Simulation summary

antipolar orthorhombic (Pbca) HfO2 with Ce on 6.25% of the cation sites (clamped to the polar phase's (111) plane at 0% biaxial strain, in its own lowest orientation, one quasi-random Hf30Ce2O64 cell) was studied in LDA (remark: not checked against measurements), where its energy relative to the polar Pca21 film equals -13.4 meV per formula unit.
An ordered monolayer of the phosphonic acid C18H39O3P (R-PO(OH)2 → RPO3* + H2, R = octadecyl) on clean W(110) was studied in BEEF-vdW on rev-vdW-DF2 geometries (remark: not checked against measurements; a small difference, which magnifies errors), where its reaction energy per added molecule (on going from 3.54 to 4.04 per nm², negative if favourable) equals -3.6 eV and its reaction energy per added molecule (on going from 4.04 to 4.72 per nm², negative if favourable) equals -4.7 eV.
Within ωB97M(2) with measured sublimation enthalpies, the reaction Ir(Me-amd)(CO)2(g) → Ir(s) + 1/2 CH3CHNCH3(g) + 1/2 CH3NCCH2(g) + CH2NH(g) + 2 CO(g) (Me-amd: N,N'-dimethylacetamidinate) (remark: the same calculation in ωB97M-V missed its lab check) is found to have a reaction enthalpy at 298 K of 3.05 eV.
Within ωB97X-D3(BJ), gaseous Nb(NtBu)F3⁻ (doublet, anion of: (tert-butylimido)trifluoroniobium) is found to have a zero-point energy of 3.581 eV.
A C atom (in C6H6N; bonded to H and 2 C; one of 5 alike) of the adsorbed product of the step OH* + aniline → NHPh* + H2O on HfO₂(-111) (monoclinic, hydroxylated, 2.3 terminal OH nm⁻² + 2.3 bridging OH nm⁻²) (surface concentration Γ = 0.76 nm⁻²) was studied in r²SCAN ΔSCF on r²SCAN+rVV10 geometries (remark: its lab check passed, but had no case like this; the product may have lower forms), where its core-level C 1s binding energy (from the vacuum level of the adsorbate-free surface, calibrated to one measured line) equals 289.23 eV.
F adatom on Rh(111) was studied in rev-vdW-DF2, where its shortest bond from adsorbate F to surface Rh equals 2.23 Å.
the ion-pair process e⁻ + SiF₃(OSiH₃)(g) → SiF₃⁻(g) + SiH₃O⁺(g, rearranged) + e⁻ was studied in CCSD(T)//ωB97X-D3(BJ) (remark: not checked against measurements), where its thermochemical threshold energy at 0 K equals 10.06 eV.
Within PBEsol on HSE06 geometries, P on Al's site in alpha-Al2O3 (R-3c) (charge -1, spin 1/2, about C3 symmetry, nucleus: Al with 6 O at 1.85 to 1.99 Å, 4.62 Å from the atom with the most spin, mean of 3 alike) (remark: the isotropic part lacks core polarization) is found to have an isotropic ²⁷Al hyperfine coupling a of 3.31 MHz and an axial ²⁷Al hyperfine coupling b (A∥ = a + 2b) of 0.39 MHz.
O interstitial defect in amorphous InGaZnO₄, cooling rate = 270 K/ps (at a site where it rests at charge 0 as a peroxide ion, with O bonded to Zn at 2.00 Å, In at 2.09 Å, and O bonded to In at 2.12 Å, Zn at 2.27 Å, Zn at 2.32 Å) was studied in HISS (remark: a learned potential made the glass; not checked against measurements, and a related check on crystals missed; a single hole may be bound too weakly; one site in one model; includes a lasting rearrangement of the glass), where its effective correlation energy U equals 0.19 eV.
A Zn atom (bonded to 4 O; 3.93 Å from the defect) at interstitial H (charge -1; as a hydroxyl; nearest metals Ga at 2.5 Å, Ga at 2.6 Å, Ga at 2.6 Å, Ga at 2.6 Å and In at 2.6 Å) in amorphous 1:2:1 indium-gallium-zinc oxide was studied in LAK on r²SCAN geometries (remark: such values missed their lab check; a learned potential made the glass; metals trap two of the electrons, and in HSE06 such forms are almost never as stable as charge +1), where its quadrupole coupling C_Q of ⁶⁷Zn equals -22.4 MHz.
OH on Co/Si-terminated CoSi₂(110) was studied in rev-vdW-DF2, where its net Bader charge on the adsorbate equals -0.86 e, its work function change on adsorption (one adsorbate per 1.21 nm²) equals -0.29 eV and its highest harmonic wavenumber of the adsorbate equals 3556 cm-1.
Within HSE06 on r²SCAN geometries, a Zn atom (bonded to 4 O at 1.91 to 1.99 Å) in amorphous In-Zn oxide (In:Zn = 1:3) (defect-free, quenched sample 1) (remark: such values missed their lab check; a learned potential made the glass) is found to have a quadrupole coupling C_Q of ⁶⁷Zn of -11.7 MHz.
Within RPBE ΔSCF on r²SCAN+rVV10 geometries, a surface Al atom (bonded to 6 Ru and 3 Al, and to Cl of the adsorbate; level with the adsorbate-free surface's top heavy atom; one of 2 alike) beside reacted SiMe2Cl2 (split into C2H6Si (on Ru) and 2 × Cl (on Al and Ru)) on RuAl(110) (clean surface) (surface concentration Γ = 1.00 nm⁻²) (remark: its lab check passed, but had no case like this; its calibration, in a metal, may not carry over; other products may be lower) is found to have a core-level Al 2p3/2 binding energy (from the Fermi level, calibrated to one measured line) of 72.30 eV.
Cr(CO)₆ on an initially clean TiO₂(101) surface, anatase polymorph (molecular adsorption, coverage 0.86 nm⁻²) was studied in r²SCAN+rVV10, where its shortest bond from adsorbate O to surface Ti equals 2.55 Å and its largest change in Cr-C bond length on adsorption equals -0.025 Å.
the first transition state in the aqueous cleavage of the Si-Si bond of Si(SiH3)2(OH)-SiH3 (a cluster model of silicon) by HF2⁻ (3 further explicit waters, etchant at 1 mol/L, associative path; at this point: Si-F forms) was studied in B3LYP-D4/C-PCM, where its Si-Si distance (bond to the leaving group) equals 2.390 Å, its magnitude of the imaginary frequency equals 120 cm-1, its Si-F distance (forming bond) equals 2.218 Å and its angle between the forming bond and the bond to the leaving group equals 174 degrees.
Na on Ti's site in tetragonal PbTiO3 (P4mm) (with the pure elements as reservoirs) was studied in HSE06 (remark: a hybrid suits this metal reservoir poorly; not checked against measurements), where its formation energy with Fermi level in mid gap equals 5.80 eV, its most stable charge with Fermi level in mid gap equals -3 e, its formation energy with Fermi level at valence band top (charge -1) equals 9.79 eV and its formation energy with Fermi level at valence band top (charge -3) equals 10.52 eV.
A top Zr atom (originally bonded to 6 O) carrying 2 CH3COO (the surface has 2 H on its O atoms) on clean m-ZrO₂(-111) (A = 1.33 nm² per surface cell) was studied in r²SCAN+rVV10 (remark: a state may be metastable), where its Bader charge of the Zr atom equals 2.71 e, its total Bader charge of the ligands equals -1.50 e, its outward displacement of the Zr atom equals 0.01 Å, its length of the Zr atom's shortest bond to the surface equals 2.08 Å and its number of the Zr atom's remaining bonds to the surface equals 5.
Within a collision-limit estimate on PBE0-D3(BJ) with Lindemann falloff, the gas-phase reaction RuH2(PF3)4 → RuH2(PF3)3 + PF3 (remark: not checked against measurements) is found to have a log10 of an upper bound on the rate constant in s⁻¹ (300 °C, in 100 Pa of N2) of 1.8.
Within r²SCAN+rVV10, the reaction N-H* + HfCl4 → N-HfCl3* + HCl at a full inhibitor layer of butyltrihydroxysilane (bound by Si(nBu)(OH)3 + NH2* → SiC4H11O3* + NH3; 3.4 per nm²) on a-Si₃N₄ slab terminated by NH₂ (4.3 nm⁻²) and NH (4.3 nm⁻²) (slab cell with a surface area of 1.16 nm²) (remark: an unconfirmed saddle; one patch of a glass that a learned potential made; the slab has a lower form) is found to have a reacting Hf-N distance at the transition state of 2.30 Å, a reacting N-H distance at the transition state (shorter of two) of 1.63 Å, a reacting N-H distance at the transition state (longer of two) of 5.30 Å, a reacting Hf-Cl distance at the transition state of 3.90 Å and a reacting H-Cl distance at the transition state of 1.42 Å.
Within PBE0-D3(BJ)//ωB97X-D3(BJ), the gas-phase dissociative electron attachment e⁻ + NbF3Cl2 → NbF2Cl2⁻ + F (remark: not checked against measurements; a ground state's spin is unsure) is found to have a thermochemical threshold energy at 0 K of 2.86 eV.
atomic Cl adsorbed on Si-terminated NbSi2(10-12) was studied in r²SCAN+rVV10//rev-vdW-DF2 (remark: the same calculation in rev-vdW-DF2 missed its lab check on binding energies), where its harmonic free energy of adsorption at 10 Pa (200 °C) equals -2.80 eV, its harmonic free energy of adsorption at 10 Pa (300 °C) equals -2.59 eV and its harmonic free energy of adsorption at 10 Pa (400 °C) equals -2.38 eV.
Within r2SCAN, an O atom (bonded to 3 Ga; 2.71 Å from the defect) at interstitial H (charge -1; as H on metal; nearest metals Ga at 1.6 Å, Ga at 2.6 Å, Ga at 3.1 Å, Ga at 3.2 Å and Ga at 3.3 Å) in amorphous InGaO_x (In/Ga = 1/5) (remark: not checked against measurements; a learned potential made the glass; usually not the lowest form at this charge; without the cell's charged background, about 0.2 eV higher per unit of positive charge; with the core hole its sign may differ) is found to have an initial-state O 1s binding-energy shift (relative to its element's mean in the defect-free film) of -0.43 eV and an initial-state O 1s binding-energy shift (relative to the same atom without the defect) of -0.21 eV.
Within r²SCAN+rVV10, one Fe atom on substrate-free monolayer 1H-WSe₂ with one vacant W site (adsorption geometry, approach from the underside) is found to have a Bader charge of Fe of 0.94 e, a Hirshfeld moment of Fe of 3.18 μB, a net spin moment of 2 μB and a shortest Fe-Se distance of 2.55 Å.
A full inhibitor layer of 1,2,4-triazole (bound by triazole → C2H2N3* + ½ H2) on clean (100)-oriented TiN surface (lateral cell area 1.78 nm², 5.6 molecules per square nanometre) was studied in r²SCAN+rVV10 (remark: this method missed its lab check on layers' densities and losses), where its mean reaction energy per molecule equals -1.87 eV and its reaction energy of putting back the most weakly held molecule equals -1.53 eV.
2H-WSe₂ (P63/mmc) substitutionally doped with phosphorus to 5.0×10²⁰ cm⁻³ (1.56% of the selenium sites) (periodically doped bulk layered solid, neutral dopants, cell held at the pristine r2SCAN+rVV10 size and shape, no spin-orbit interaction) was studied in TASK on r²SCAN+rVV10 geometries (remark: the same calculation in HSE06 missed its lab check; the sampled k-points may miss some valleys), where its optical effective mass (undoped host with as many holes in jellium) equals 0.837 m_e and its unscreened plasma energy (undoped host with as many holes in jellium) equals 0.911 eV.
Sc replacing Al at the coincidence interface between Al₃Sc(111) and Ru(0001) (substituting on the most open Al site, one antisite atom per 0.87 nm², matched at 3:13 surface cells, rotated by 16.1°, Ru strained by 2.7% and 2.7%) was studied in r2SCAN (remark: not checked against measurements; an idealized interface, with no sites tried inside the Ru), where its segregation energy from a substitutional site in bulk Al3Sc (negative if bound) equals -0.14 eV.
N_O in amorphous In-Ga-Zn-O (In:Ga:Zn = 5:1:6) (mean over sites, EF = E_CBM, vs. ½N₂ and ½O₂) was studied in HSE06 (relaxed in HSE06) (remark: a learned potential made the glass; not checked against measurements, and a related check on crystals missed), where its formation energy (charge +1) equals 5.16 eV, its formation energy (charge 0) equals 4.66 eV and its formation energy (charge -1) equals 4.12 eV.
Pca2₁ HfO₂ with 6.25% In on cation sites, compensated by vacancies on 1.56% of O sites ((111) growth plane, 0% biaxial strain, disorder represented by a single quasi-random Hf₃₀In₂O₆₃ supercell) was studied in HSE06 on r²SCAN+rVV10 geometries (remark: not checked against measurements), where its calculated band gap (counting any defect levels) equals 5.07 eV.
Within B2GP-PLYP-D3(BJ)//ωB97X-D3(BJ), dissociative electron capture by gaseous TeO(OH)₂ to give Te(OH)₂⁻ and atomic oxygen (remark: not checked against measurements) is found to have a thermochemical threshold energy at 0 K of 3.10 eV.
Within LAK on r²SCAN geometries, InGaZnO4 (R3m) with Sb on 6.25% of the Zn sites (7.7×10²⁰ cm⁻³) (crystal with Ga and Zn in separate layers, periodic array of neutral dopants, at the undoped r2SCAN lattice, site symmetry m, no spin-orbit coupling) (remark: not checked against measurements) is found to have a calculated mean energy of the impurity band in the gap (above the valence band edge) of 1.36 eV, a calculated bottom of the impurity band in the gap (above the valence band edge) of 1.16 eV, a calculated top of the impurity band in the gap (above the valence band edge) of 1.40 eV, a filling of the impurity band in the gap of 100 %, a share on Sb of the impurity band in the gap of 30 % and a share on Sb's neighbors of the impurity band in the gap of 47 %.
Randomly placed N vacancies in Ta2N (P-3m1) (3.0 per 100 lattice sites, or 9% of the N sites) was studied in PBEsol, where its density of states at the Fermi level equals 0.44 states/(eV atom).
the gas-phase dissociation GeH(OMe) → Ge(OMe) + H was studied in PBE0-D3(BJ)//ωB97X-D3(BJ) (remark: not checked against measurements), where its bond dissociation energy at 0 K equals 2.80 eV.